Simulation summary

| Formula | System | Functional | Remark | Result |
|---|---|---|---|---|
| Mo (110), bare | reaction HBpin → C6H12BO2* + H* (by C-H scission; HBpin = pinacolborane), 1.12 nm² cell | RPBE//r²SCAN+rVV10 | not checked against measurements | reaction energy (from the separated reactants to the adsorbed products, with the surface annealed) -0.43 eV |
| methylated amorphous SiO2 with 2.8 Si-CH3/nm² and 1.4 OH/nm² (model of SiOCH) | reaction RuCpEt(CO)2 → Ru(C5H5)Et(CO)* + CO (RuCpEt(CO)2 = dicarbonyl(cyclopentadienyl)(ethyl)ruthenium) at a full inhibitor layer of (dimethylamino)trimethylsilane (bound by SiMe3(NMe2) + H* → SiC3H9* + C2H7N; 0.7 per nm²), 1.45 nm² cell | optB88-vdW//r²SCAN+rVV10 | not checked against measurements; one patch of a glass that a learned potential made; the separated products may be too high; the slab may have a lower form | reaction energy (from the separated reactants to the separated products) 1.52 eV |
| reaction TiCp(NH)Cl3* → TiCpCl3* + NH* on N/Ti-terminated TiN(100) | - | r²SCAN+rVV10//rev-vdW-DF2 | this method puts whole depositions too far uphill | reaction energy (each species adsorbed separately) 1.55 eV |
| reaction Ti(N(CH3)2)2* + H* → Ti(N(CH3)2)* + HN(CH3)2* on Si-terminated C49-TiSi2(021) (axes a < c < b) | - | optB88-vdW//rev-vdW-DF2 | this method puts whole depositions too far uphill | reaction energy (each species adsorbed separately) 0.24 eV |
| surface reaction WOCl4* + B* ⟶ WOCl3* + BCl* on the W(110) slab | - | optB88-vdW//rev-vdW-DF2 | this method puts whole depositions too far uphill | reaction energy (each species adsorbed separately) -0.71 eV |
| otherwise uncovered (11-20) surface of GaN | reaction H2(g) + CH3* → H* + CH4(g) (exchange with a surface group; the molecule's H atom bonds to the surface group's C atom, and the rest of the molecule stays on the surface) at a surface Ga atom, a neighbouring N bears H, 1.14 nm² cell | r²SCAN+rVV10 | not checked against measurements | reaction energy (from the separated reactants to the separated products) 0.26 eV; reaction energy (from the separated reactants to the adsorbed products, before desorption) -0.09 eV; desorption energy of the gaseous product 0.35 eV |
| the reaction CCF2* → CCF* + F* on Ir(111) | - | r²SCAN+rVV10//rev-vdW-DF2 | not checked against measurements | reaction energy (each species adsorbed separately) 0.74 eV |
| dissociation of SiHOCH3* into SiOCH3* and H* on the Si-terminated HfSi(210) surface (lattice parameters b < c < a) | - | RPBE//rev-vdW-DF2 | not checked against measurements | reaction energy (each species adsorbed separately) 0.34 eV |
| loss of H from cyclo[C(C(CH)(CH2))CCHC(CH3)CHCH]* to the surface, giving cyclo[C(C(CH)(CH2))CCHC(CH2)CHCH]* + H*, on Ru(10-15) | - | rev-vdW-DF2 | not checked against measurements | reaction energy (each species adsorbed separately) -0.42 eV |
| amorphous Al2O3 with 7.2 OH per nm² | reaction O-H* + Si3H8 → O-SiH(SiH3)2* + H2, 1.11 nm² cell | HSE06-D3(BJ)//r²SCAN+rVV10 | not checked against measurements; one patch of a glass that a learned potential made; other bonds change too; the slab has a lower form | reaction energy (from the separated reactants to the adsorbed products) -0.90 eV; reaction energy (from the separated reactants to the separated products) -0.76 eV; desorption energy of the gaseous product 0.13 eV |
| amorphous Si3N4 with 4.3×10¹⁴ cm⁻² NH2 and 4.3×10¹⁴ cm⁻² NH | reaction [C2H3O2]* + MoOF4 → F* + [C2H3O2]MoOF3 at a full inhibitor layer of acetic acid (bound by AcOH + NH2* → C2H3O2* + NH3; 4.3 per nm²), 1.16 nm² cell | optB88-vdW//r²SCAN+rVV10 | not checked against measurements; its edge-sharing tetrahedra may be unusually reactive; its electronic state is in doubt; one patch of a glass that a learned potential made; the by-product is still bonded; the slab has a lower form | reaction energy (from the separated reactants to an intermediate that still holds the by-product) 0.43 eV |
| H2(a) → 2 H(a) over Rh(111) predosed with I to 6.0 atoms/nm² | 1.01 nm² cell | optB88-vdW//rev-vdW-DF2 | not checked against measurements | reaction energy (each species adsorbed separately) -0.29 eV |